First-principles data

compound	space group	system	theory	remark	result
gas-phase reaction Zr(N(CH3)2)4 + HOSiH2OSiH2OH → Zr(OSiH2OSiH2OH)(N(CH3)2)3 + HN(CH3)2	-	second reactant: a molecular model of a pair of neighbouring silanols; surface modeled: silica	ωB97X-D3(BJ)	a species has a lower, rearranged form	r(Zr–O) for the bond formed in the first product 1.99 Å; MBO(Zr–O) for the new bond in the first product 0.79; r(H–O) for the bond formed in the first product 0.98 Å; MBO(H–O) for the new bond in the first product 0.86; q_Hirshfeld(Zr) in product 1 0.72 e
gas-phase reaction Sn(NEt2)4 + HF → SnF(NEt2)3 + HNEt2	-	-	transition-state theory on ωB97M-V//PBE0-D3(BJ)	not checked against measurements; the reactants first form a complex; the barrier from the reactants' complex may be much higher	log10(k′/s⁻¹), with k′ the pseudo-first-order rate constant at 100 Pa co-reactant and 300 °C 6.5; log10(k′/s⁻¹), with k′ the pseudo-first-order rate constant at 100 Pa co-reactant and 400 °C 5.8
CH3CHCHC(CH3)O adsorbed on the Si-terminated CoSi2(111) surface	-	-	detailed balance with unit sticking on optB88-vdW//rev-vdW-DF2	the same calculation in rev-vdW-DF2 missed its lab check on binding energies	log10 k_des (s⁻¹) at 200 °C 3.0; log10 k_des (s⁻¹) at 300 °C 5.8; log10 k_des (s⁻¹) at 400 °C 7.8
epitaxial Os film lattice-matched in plane to the bare MgO(100) substrate	-	2-layer film	r²SCAN+rVV10	-	surface work function 5.19 eV; shortest distance between the first layer and substrate O atoms 2.22 Å; average Bader charge of the first-layer atoms -0.16 e; magnitude of the Hirshfeld spin moment per top-layer atom 0.83 μB; d-band center (εd) of the topmost layer relative to EF -1.62 eV
clean Si(111)-(2×2) with adatoms	-	reaction SnH4(g) → SnH3* + H* (dissociative adsorption; SnH3 goes to the Si adatom and H to the Si rest atom) at an adatom and the nearest rest atom (bare Si and bare Si), 1.54 nm² supercell	rev-vdW-DF2//r²SCAN+rVV10	r2SCAN+rVV10 missed its lab check on barriers; a barrierless path may exist; a lower path may exist; other bonds change too; the product isn't quite the equation's	reverse barrier 1.00 eV
SiH2I2 adsorbed on TiN(111), with a full layer of NH in the places of the next N	-	coverage 1.08 per nm², intact	r²SCAN+rVV10	an idealized termination; at best metastable, as a reacted form is lower in r2SCAN+rVV10	minimum nonbonded I(ads)···H(surf) distance 2.97 Å; largest I-Si bond length change upon adsorption 0.014 Å; largest Si-H bond length change upon adsorption 0.004 Å
a-Al2O3 surface, F surface density 7.2 nm⁻²	-	ligand transfer F* + Si(CH3)4 → CH3* + SiF(CH3)3, which hands CH3 to a top Al atom (originally bonded to 2 O and 2 F), 1.11 nm² supercell	r²SCAN+rVV10	not checked against measurements; one patch of a glass that a learned potential made; the product has a lower form; the surface is metastable, as it has a lower form	ΔEr from isolated reactants to desorbed products 0.61 eV; desorption energy of the product molecule 0.69 eV
gaseous SBr2	-	name: sulfur dibromide	PBE0-D3(BJ)//ωB97X-D3(BJ)	-	IP_ad 9.00 eV
Si dangling bond back-bonded to two Si and one O near the interface of the HfO2/SiO2/Si(001) stack	-	0.6 Å into the Si from interface 1, the upper (001) face of Si against SiO2, total charge 0, reaction: Si• + H2S → Si-SH + H	r²SCAN + transition-state theory with a kT/h prefactor	one path at one site in one model; the released atom ends up bonded, not free; more than one step, with one saddle converged; not checked against measurements	log₁₀ of the forward reaction rate (s⁻¹) including zero-point energy at 125 °C 9.0; log₁₀ of the forward reaction rate (s⁻¹) including zero-point energy at 400 °C 10.8; log10 k_−1 (k_−1 in s⁻¹, reverse step, ZPE-corrected) at 125 °C -4.1; log10 k_−1 (k_−1 in s⁻¹, reverse step, ZPE-corrected) at 400 °C 3.1
InGaZnO4	P2/m	interstitial O, Ga and Zn ordered in rows, charge -1, spin 1/2, about Cs symmetry, nucleus: Ga with 5 O at 1.90 to 1.94 Å, 1.92 Å from the atom with the most spin	DD-PBE0 on HSE06 geometries	this charge is never the stable one; the state is in doubt; the isotropic part lacks core polarization	⁶⁹Ga isotropic hyperfine coupling -48.8 MHz; b(⁶⁹Ga) (axial hf term, A∥ = a + 2b) 1.31 MHz
baddeleyite-type HfO2	-	Pd(Hf) defect, total spin moment of 1 μB in the -1 charge state and 0 μB in the -2 charge state, with a metastable structure in the -2 charge state	HISS	a lower electronic state was found; this method missed its lab check	charge-state transition level (−/2−) referenced to the VBM 3.81 eV; charge-state transition level (−/2−) under the CBM 2.76 eV
pair of neutral F and Zr atoms in vacuum	-	lowest-lying electronic state obtained	scalar-relativistic r²SCAN	-	E_HOMO at R = 1 Å -2.80 eV; E_HOMO at R = 1.1 Å -2.55 eV; E_HOMO at R = 1.2 Å -2.45 eV; E_HOMO at R = 1.3 Å -3.64 eV; E_HOMO at R = 1.4 Å -3.75 eV; E_HOMO at R = 1.5 Å -2.68 eV
in-layer Mo interstitial defect in free-standing ML 2H-MoTe2	-	-	rev-vdW-DF2	such values missed their lab check	charge-state transition level (0/−) referenced to the VBM 1.12 eV; charge-state transition level (0/−) under the CBM -0.01 eV; defect level ε(0/-1) with respect to the vacuum level -3.96 eV; charge-state transition level (−/2−) referenced to the VBM 1.71 eV; charge-state transition level (−/2−) under the CBM -0.60 eV; defect level ε(-1/-2) with respect to the vacuum level -3.37 eV
substitutional Ti on the Al site at the Σ5(310)[001] symmetric tilt grain boundary of CsCl-type NiAl	-	with 1.29 solute atoms per square nanometre	DFT-r2SCAN	not checked against measurements	most-stable-site segregation energy, bulk NiAl same-site reference, negative when bound -0.29 eV
HMe-amd adsorbed on Co(0001)	-	HMe-amd: N,N'-dimethylacetamidine	optB88-vdW//rev-vdW-DF2	the same calculation in rev-vdW-DF2 missed its lab check on binding energies	harmonic free energy of adsorption at 10 Pa and 200 °C 0.00 eV; harmonic free energy of adsorption at 10 Pa and 300 °C 0.31 eV; harmonic free energy of adsorption at 10 Pa and 400 °C 0.62 eV
a 6-atom Au cluster on bare MgO(100)	-	unreacted with the surface	rev-vdW-DF2	the same calculation in r2SCAN+rVV10 missed its lab check; a larger cell may hold a lower, longer shape; the flat form isn't level	energy of the heaped or upright form less the flat-lying form -0.24 eV
clean (111) facet of Cu	-	reaction tBuCOOH → C5H9O2* + H* (by C-H scission; tBuCOOH = pivalic acid), surface cell area 0.88 nm²	r²SCAN+rVV10	-	Bader charge on the reacting Cu atom in the transition state 0.17 e; Bader charge on the reacting C atom in the transition state -0.19 e; Bader charge on the reacting H atom in the transition state -0.12 e
wurtzite GaN with Lu on 33.3% of the cation sites	-	(0001) film at +1% biaxial strain, one quasi-random Ga32Lu16N48 cell	DFT (LDA)	the same calculation in r2SCAN+rVV10 missed its lab check	in-plane optical dielectric constant (perpendicular to c) 6.28; electronic dielectric constant along [0001] 6.43
amorphous phase of In-Ga-Zn-O with 3:2:1 cation stoichiometry	-	O atom (bonded to 3 In and 1 Ga; 3.24 Å from the defect) at an O vacancy holding one H (charge -1; as H on metal; the missing O was bonded to 3 In and 1 Ga; nearest metals Ga at 1.6 Å, In at 1.7 Å, In at 2.3 Å, In at 2.5 Å and Ga at 3.7 Å)	LAK on r²SCAN geometries	such values missed their lab check; a learned potential made the glass; it may ionize in a larger cell; metals trap two of the electrons, and in HSE06 such forms are almost never as stable as charge +1	NQCC C_Q for ¹⁷O -1.95 MHz
atomic F coadsorbed with 7.9 preadsorbed O atoms per nm² on Ru(0001)	-	supercell area of 1.02 nm²	rev-vdW-DF2	-	net Bader charge of the adsorbate -0.58 e; adsorption-induced work function change 0.39 eV; ω_max of the adsorbate (harmonic) 505 cm^-1
ZrO2 in the polar orthorhombic Pca2₁ phase with Y on 6.25% of the cation sublattice, layered by filling adjacent cation planes ⊥ b in turn, and charge-compensating vacancies on 1.56% of O sites	-	zero stress, Zr30Y2O63 supercell, homogeneous polarization switching via the tetragonal phase	HSE06 on r²SCAN+rVV10 geometries	not checked against measurements	polarisation switching barrier 24.8 meV per formula unit
SiCl4 + CH3CH(CH3)OH → SiCl3OCH(CH3)2 + HCl (gas-phase protonolysis)	-	-	r²SCAN-D4//ωB97X-D3(BJ)	-	298 K reaction enthalpy -32.7 kJ mol⁻¹
Si0.5Ge0.5(100)-(2×1), with one H on each dimer atom	-	etch step (*Ge)SiH3 + H(g) → *Ge• + SiH4(g) (H• breaking the last Si-Ge back bond, from the Si side; once the site has reacted with 2 H2), at a site where one Si atom starts bonded to H at 1.48, H at 1.48, H at 1.49, Ge at 2.39 Å, 1.22 nm² cell	r²SCAN+rVV10	this method missed its lab check on barriers; no saddle was found; one random arrangement of the alloy; semilocal DFT tends to lower or remove radicals' barriers	activation barrier relative to the initial state 0.00 eV
amorphous In-Ga-Zn oxide (In:Ga:Zn = 2:1:1)	-	O atom (of a hydroxyl; neighbours Ga at 1.96 Å (which has 4 O), Ga at 2.20 Å (5 O), In at 2.37 Å (5 O); H at 0.976 Å; 0.98 Å from the defect) at interstitial H (charge -1; as a hydroxyl; nearest metals Ga at 2.5 Å, Ga at 2.6 Å, In at 2.8 Å, Ga at 3.1 Å and Ga at 3.1 Å)	HSE06 on r²SCAN geometries	such values missed their lab check; a learned potential made the glass; it may ionize in a larger cell; metals trap two of the electrons, and in HSE06 such forms are almost never as stable as charge +1; includes a lasting rearrangement of the glass	NQCC C_Q for ¹⁷O -6.17 MHz; asymmetry parameter of the nuclear quadrupole interaction 0.05
anatase TiO2	I4_1/amd, No. 141	Nb(Ti) defect	r²SCAN with HSE06 band edges	a further charge may be stable; this method missed its lab check	q_max (stable charge states) 1 e; lower limit of the stable charge states 0.00 e
neutral loss of SH on electron ionization of gaseous TeH(SH) (products: TeH⁺ + SH + 2 e⁻)	-	-	CCSD(T)//ωB97X-D3(BJ)	not checked against measurements	reaction threshold energy from thermochemistry at 0 K 11.06 eV
SiO2 on Si3N4	-	added Na atom (bonded to 6 O at 2.37 to 2.73 Å; 2.9 Å into the amorphous SiO2 from the interface) at interstitial Na (charge +1; 2.9 Å into the amorphous SiO2 from the interface) in a stack	PBEsol ΔSCF on HSE06 geometries	atoms' shifts narrowly missed their lab check; one small model of the interface	Na 1s core-level shift vs. NaCl gas (solid BE from the a-Si3N4 VBM, gas BE from the vacuum level) -7.27 eV
bare rutile SnO2(110)	-	ordered monolayer of the thiol C4H10S (R-SH → RS* + H*, R = butyl, H* on a surface anion), 4.66 molecules per nm², 2 per cell	rev-vdW-DF2	this kind of calculation missed its lab check; sensitive to the slab's thickness; such changes were mostly too negative; the slab's gap closes, so charge may pass between its sides	Φ_coated − Φ_uncoated (step in E_vac at zero band bending) -2.52 eV
Mo(C6H6)2 on am-SiO2 with a surface Si-CH3 concentration of 4.1×10¹⁴ cm⁻²	-	molecular adsorption, coverage 0.69 nm⁻²	ωB97M-V//r²SCAN+rVV10	not checked against measurements; one small patch, and a learned potential made the glass	adsorption energy (negative if bound) -0.66 eV
SiH2(ads) → SiH(ads) + H(ads) on TaSi2(10-12)	-	-	non-spin-polarized r²SCAN+rVV10//rev-vdW-DF2	the same calculation in rev-vdW-DF2 missed its lab check; these minima needn't be the lowest	forward activation energy from the local minimum immediately preceding the transition state 0.029 eV; reverse barrier from the local minimum just after the transition state 0.134 eV
rs-AlN with 8.33 cation% Zn and 8.33 cation% Ti	-	cell and ions relaxed to zero stress, single Al40Zn4Ti4N48 SQS cell	r²SCAN+rVV10	-	ECN of Al 5.9; d_mean(Al), bond length 2.028 Å; ECN of Ti 5.9; d_mean(Ti), bond length 2.046 Å; ECN of Zn 6.0; d_mean(Zn), bond length 2.127 Å
Mg-doped layered hexagonal ZnO (66.7% of cation sites, layers held flat)	-	pinned to the wurtzite polymorph's (0001) surface mesh, biaxial in-plane strain of 0%, cation disorder from a single Mg32Zn16O48 SQS	DFT (LDA)	not checked against measurements	unit-cell parameter a 3.229 Å; lattice constant c 4.453 Å